DFT results

Compound & Symmetry & Functional & Result & experiment \\
\hline
Ti$_{2}$Co$_{2}$IrPtZn$_{2}$ & P$\bar{4}$m2 & r²SCAN & nearest neighbours (Ti–Co) 2.58 Å; nearest neighbours (Ti–Ir) 2.58 Å; nearest neighbours (Co–Zn) 2.60 Å; nearest neighbours (Pt–Zn) 2.60 Å & - \\
neodymium(III) telluride (Nd$_{2}$Te$_{3}$) & Pnma & r2SCAN+rVV10 & formation energy -1.74 eV per atom & Nd2Te3 (phase not stated): formation enthalpy = -190 kcal/mol (298 K) \\
C$_{12}$H$_{10}$I$_{3}$N$_{2}$Sb & P$\bar{1}$ & r2SCAN+rVV10 & formation energy -0.04 eV per atom & - \\
Rb$_{3}$GdF$_{6}$ & C2/m & r²SCAN & electron effective mass 0.56 electron masses & - \\
Hf$_{3}$Zr$_{3}$CrBi$_{2}$ & P$\bar{6}$2m & r²SCAN & electrons per atom (filled shells, Bi 6s) 1.6; band centre from the Fermi level (filled shells, Bi 6s) -11.90 eV; electrons per atom (filled shells, Bi 6p) 3.6; band centre from the Fermi level (filled shells, Bi 6p) -3.62 eV & - \\
Ac$_{4}$Cu$_{3}$GaO$_{12}$ & Im$\bar{3}$m & r²SCAN & mean Bader charge (Cu) 1.41 e; mean Bader charge (Ga) 1.99 e; mean Bader charge (Ac) 2.29 e; mean Bader charge (O) -1.28 e & - \\
BiCrWO$_{6}$ & P4$_{2}$nm & r2SCAN+U & hole mass (in the ab plane) 1.7 m_e; hole mass (along c) 9.1 m_e & - \\
sodium arsenide (Na$_{3}$As) & P6$_{3}$cm & r2SCAN with spin–orbit coupling & valence spin splitting 0.00 meV; conduction spin splitting 0.00 meV & - \\
LaIr4Sn6 & I-42m & r²SCAN & mean Bader charge (La) 1.61 e; mean Bader charge (Ir) -1.20 e; mean Bader charge (Sn) 0.53 e & - \\
Sc$_{2}$AuGe & P2$_{1}$/m & r²SCAN & bulk modulus 101 GPa & - \\
Nb2Fe3Sn & P63/mmc & r²SCAN & calculated band gap with spin-orbit coupling 0.00 eV & - \\
Ca$_{2}$UN$_{3}$ & Immm & r²SCAN & nearest neighbours (U–N) 2.27 Å; nearest neighbours (Ca–N) 2.43 Å & - \\
KZn2(BO3)Br2 & R32 & r²SCAN & shear modulus 13.5 GPa; Young's modulus 35.9 GPa; Poisson ratio 0.33; density 3.19 g/cm³; hydrostatic bulk modulus 29.2 GPa; universal anisotropy index 3.6 & - \\
La$_{4}$IrSn$_{2}$ & C2/m & r²SCAN & electrons per atom (filled shells, La 5d) 2.1; band centre from the Fermi level (filled shells, La 5d) -1.91 eV; electrons per atom (filled shells, La 4f) 0.2; band centre from the Fermi level (filled shells, La 4f) -1.72 eV; electrons per atom (filled shells, Ir 5d) 7.9; band centre from the Fermi level (filled shells, Ir 5d) -2.81 eV & - \\
ScWN$_{3}$ & P2$_{1}$/m & r2SCAN shifted to the HSE06 gap & refractive index at long wavelengths 2.75; electronic permittivity 7.58; refractive index at 589 nm 3.06; birefringence at long wavelengths 0.196; birefringence at 589 nm 0.449; onset of direct absorption at 1 per μm 2.22 eV & - \\
Ca$_{6}$TeSe$_{5}$ & C2/m & r2SCAN+rVV10 & gap slope with pressure -49.7 meV/GPa; calculated gap slope with log volume 2.55 eV; calculated least direct gap slope with log volume 1.31 eV; hydrostatic bulk modulus 51.2 GPa & - \\
CH$_{2}$N$_{4}$O & P4$_{1}$2$_{1}$2 & r2SCAN+rVV10 shifted to the HSE06 gap & onset of direct absorption at 1 per μm 5.94 eV; calculated onset above band gap 0.00 eV; onset of direct absorption at 10 per μm 5.98 eV; direct absorption at 589 nm 0.00 per μm; efficiency of an ideal solar cell 0.5 μm thick by direct absorption 0.0 % & - \\
SrPdAgSb$_{2}$ & I$\bar{4}$m2 & r2SCAN+rVV10 & calculated band gap 0.00 eV & - \\
InPuBr$_{4}$ & C2/c & HSE06 & calculated least direct gap 2.51 eV & - \\
K$_{2}$MgSiSe$_{4}$ & I$\bar{4}$2m & r2SCAN+rVV10 & field gradient Vzz (K) 2.71 ×10²¹ V/m²; field gradient's asymmetry (K) 0.59; quadrupole coupling size (K) 3.95 MHz; highest NQR line (K) 2.09 MHz; field gradient Vzz (Mg) -1.13 ×10²¹ V/m²; field gradient's asymmetry (Mg) 0.00 & - \\
RuPdSb6 & C2/m & r2SCAN+rVV10 & electrons per atom (filled shells, Ru 4d) 7.6; band centre from the Fermi level (filled shells, Ru 4d) -2.36 eV; electrons per atom (filled shells, Pd 4d) 9.2; band centre from the Fermi level (filled shells, Pd 4d) -4.19 eV; electrons per atom (filled shells, Sb 5s) 1.7; band centre from the Fermi level (filled shells, Sb 5s) -9.47 eV & - \\
TaRh$_{2}$Pt$_{3}$ & Fddd & r²SCAN & interband ε2 (3 eV) 22; interband ε2 (5 eV) 8.9 & - \\
Rb$_{2}$Zn(H$_{2}$P$_{2}$O$_{7}$)$_{2}$·2H$_{2}$O & P$\bar{1}$ & r²SCAN & hole mass (at 2° from c) 7.5 m_e; hole mass (at 10° from the normal to the ac plane) 12 m_e & - \\
fergusonite YNbO4 & C2/c & r2SCAN shifted to the HSE06 gap & refractive index at long wavelengths 2.09; electronic permittivity 4.38; refractive index at 589 nm 2.14; birefringence at long wavelengths 0.108; birefringence at 589 nm 0.118; Abbe number 36 & - \\